LDA+U+SOC predicts that MgGdAsO [P4/nmm, tetragonal] has an effective mass of electrons of 0.33 m0.
rVV10 predicts that C4H10N2S4 [P21/c, monoclinic] (+3% [010]/[001] shear strain) has an effective mass of electrons of 1.41 m0.
DFT-PBEsol predicts that LuKTe2 [P63/mmc, hexagonal] has an effective mass of electrons of 0.42 m0.
DFT-PBEsol predicts that Rb2ZnGeSe4 [P42/mcm] has an effective mass of electrons of 0.44 m0.
DFT-PBEsol gives an isolated sheet of GaInSSe (in-plane strain: +1.5%, biaxial) an effective mass of electrons of 0.31 m0.
DFT (LDA) gives SO2 [Aea2] an effective mass of electrons of 1.61 m0.
vdW-DF predicts that LaCN2Cl [P21/m, monoclinic] ((001) plane strained biaxially by -1.2%) has an effective mass of electrons of 2.65 m0.
DFT-r2SCAN predicts that BaSrSc4O8 [P-31m] has an effective mass of electrons of 0.47 m0.
DFT-r2SCAN predicts that Sr3NiN2O [P4/mmm] (+1.5% biaxial strain in the (001) plane) (remark: doubtful) has an effective mass of electrons of 2.96 m0.
DFT-PBEsol predicts that CaBaGeS4 [P21/m, monoclinic] has an effective mass of electrons of 0.69 m0.
rVV10 gives C12H16NiO2S8 [P-1, triclinic] (at a pressure of 4 GPa) (remark: doubtful) an effective mass of electrons of 1.57 m0.
DFT-PBEsol predicts that ZrFr2H6 [P-3m1, trigonal] (remark: doubtful) has an effective mass of electrons of 0.78 m0.
r²SCAN+D4 gives Li12As2BiP [Imm2, orthorhombic] (uniaxial strain ∥ [010]: -3.6%, transverse dimensions constant) an effective mass of electrons of 0.29 m0.
DFT-HSE06 predicts that MgTa2O6 [P42/mnm] (-1.5% biaxial strain in the (001) plane) has an effective mass of electrons of 1.36 m0.
DFT-HSE06 predicts that InB3N4 [Amm2, orthorhombic] (remark: doubtful: two programs disagree under PBEsol) has an effective mass of electrons of 0.81 m0.
DFT-r2SCAN gives Al4Ga3InN8 [P3m1, trigonal] (at a pressure of 12 GPa) an effective mass of electrons of 0.40 m0.